Simulation summary

Si-F bond cleavage in SiH2(SiH3)-F (cluster model of halogen-etched Si) by aqueous OH⁻, associative pathway, 3 additional explicit waters, etchant concentration 1 mol/L
functional: DLPNO-CCSD(T)/CBS//B3LYP-D4 plus ωB97M-V/SMD solvation
remark: this method missed its lab check
Gibbs energy of the reactant complex relative to the separated reactants (25 °C): 35.8 kJ/mol
Gibbs energy of the intermediate relative to the separated reactants (adduct, 25 °C): -13.9 kJ/mol
Gibbs energy of the second transition state relative to the separated reactants (Si-F breaks, 25 °C): -9.1 kJ/mol
Gibbs energy of the product complex relative to the separated reactants (25 °C): -29.2 kJ/mol

amorphous In-Zn-O with In:Zn = 2:1, O atom (bonded to 3 In and 1 Zn; 2.90 Å from the defect) at interstitial H (charge -1; as H on metal; nearest metals Zn at 1.7 Å, In at 2.0 Å, Zn at 2.7 Å, In at 2.8 Å and In at 3.2 Å)
functional: HSE06 on r²SCAN geometries
remark: such values missed their lab check; a learned potential made the glass; usually not the lowest form at this charge; the sign means little, as η is near 1
quadrupole coupling C_Q of ¹⁷O: -2.03 MHz

gas-phase dissociative electron attachment e⁻ + Zr(NH2)2(NMe2) → Zr(NH2)(NMe2)⁻ + NH2
functional: B2GP-PLYP-D3(BJ)//ωB97X-D3(BJ)
remark: not checked against measurements; spin-contaminated
thermochemical threshold energy at 0 K: 4.11 eV

GaN (wurtzite), Y content 33.3% of cation sites, (0001)-oriented film at +1% biaxial strain, single Ga32Y16N48 special quasirandom structure, lowest unconstrained polarization-switching path found for 48 formula units
functional: PBEsol
remark: not checked against measurements
switching barrier: 48.9 meV per formula unit